| formula | symmetry | case | method | result |
|---|---|---|---|---|
| ZnGa2GeN4 | Pmn21, No. 31 | - | r²SCAN | crystal density 6.07 g/cm^3; energy relative to the most stable decomposition products -1 meV per atom; E_coh 4.24 eV/atom |
| Rb2MgSnTe4 | I-42m | - | the study of doping limits (r2SCAN, against HSE06's band edges) | n-type doping limit below the conduction band minimum 0.165 eV |
| ThMo2Ge2C | P4/mmm | (001) surface | r2SCAN+rVV10 | work function Φ 3.11 eV |
| LuBi7Ge6O24 | R3 | - | r2SCANh | heat of formation -1.75 eV/atom |
| Cu2ZnSnTe2Se2 | C2 | - | r2SCAN+rVV10 | atomic volume 25.4 A^3/atom |
| SrAcRh | Pnma, No. 62 | neutral Sr-site vacancy (VSr), Sr-rich | r²SCAN | energy of formation 0.79 eV |
| CaV2O6 | C2/m | - | derived from HSE06, and from the study of doping limits (r2SCAN, against HSE06's band edges) | separation of the n-type and p-type Fermi-level pinning energies 1.44 eV |
| hexagonal palladium silicide | - | interstitial C atom (C_{i}) | r²SCAN | single-atom carbon binding energy in the host -2.59 eV; excess volume of the cell with one added C atom over the pristine cell 8.1 Å³; ΔM_tot of the cell on adding one C atom 0.00 Bohr magnetons |
| WCu63 | Fm-3m | - | r²SCAN | crystal density 9.41 g/cm^3; energy relative to the most stable decomposition products 38 meV per atom; E_coh 3.92 eV/atom; N(E_F) 0.38 per eV per atom |
| BaAgZn | P63/mmc, No. 194 | - | r²SCAN | atomic volume 28.9 A^3/atom |
| dolomite-type SrSn(BO3)2 | - | - | an optimally tuned hybrid (PBE-based) | tuned amount of Fock exchange in the short range 31.8 %; Wannier spread Ω of the orbital used for tuning 0.93 Å² |
| MgHg3S4 | I-42m, No. 121 | - | the study of doping limits (r2SCAN, against HSE06's band edges) | p-type Fermi level limit above E_v 0.41 eV; n-type doping limit below the conduction band minimum -0.52 eV |